First-principles data

Compound; Case; Method; Remark; Result
the reaction N2H4* → 2 NH2* on Mo(110) precovered with 7.1 NH per nm²; 1.12 nm² cell; harmonic transition-state theory on optB88-vdW//rev-vdW-DF2; "the same calculation in rev-vdW-DF2 missed its lab check on clean surfaces' barriers; the layer has a lower arrangement that the search missed; the search may have missed a lower arrangement of the layer; any barrier to entering the layer is left out"; log10 of the reactive sticking coefficient at 300 °C, neglecting site blocking by the layer 0.0
reaction Rh(acac)(CO)2* → Rh(acac)(CO)* + CO* on Rh(111) precovered with 23.5 B per nm²; 1.57 nm² cell, acac: acetylacetonate; harmonic transition-state theory on r²SCAN+rVV10//rev-vdW-DF2; "the same calculation in rev-vdW-DF2 missed its lab check on clean surfaces' barriers; the layer has a lower arrangement that the search missed; the surface itself rearranges; the search may have missed a lower arrangement of the layer; only an estimate, as no saddle converged; the slab's lower magnetic state isn't used; may be too fast, as any rise to the separated fragments isn't counted"; base-10 logarithm of the reactive sticking coefficient at 300 °C 0.0